At the DFT-PBE level, PdRuFe₄ (Cmme) (2/2 SL) shows a spin polarization around the Fermi energy of -15.40 % and a maximum site-projected spin moment of 2.741 Bohr magnetons. At the DFT-PBE level, BaSrTiRuO₆ (P4/mmm) (2/2 SL) (remark: doubtful: the k-mesh, or the interpolation on it, may be too coarse) shows a spin polarization around the Fermi energy of 4.02 % and a maximum site-projected spin moment of 0.722 Bohr magnetons. According to LDA (VWN), CoPtNi (Imm2) has a spin polarization around the Fermi energy of -48.06 % and a maximum site-projected spin moment of 1.808 Bohr magnetons. According to DFT-PBE, Co₂Zn₂O₂TeSe (P3m1) (1/1 SL) has a spin polarization around the Fermi energy of -76.90 % and a maximum site-projected spin moment of 2.179 Bohr magnetons. According to DFT-PBEsol, Sr2ScReO6 (Fm-3m) (remark: doubtful) has a spin polarization around the Fermi energy of 14.23 % and a maximum site-projected spin moment of 0.413 Bohr magnetons. At the DFT-PBEsol level, Co₂Pt₂CuNi (Pmm2) (1/1 SL) shows a spin polarization around the Fermi energy of -58.06 % and a maximum site-projected spin moment of 1.825 Bohr magnetons. At the LDA (VWN) level, MnFePtNi (R3m) (remark: not the ground state) shows a spin polarization around the Fermi energy of -9.05 % and a maximum site-projected spin moment of 2.777 Bohr magnetons.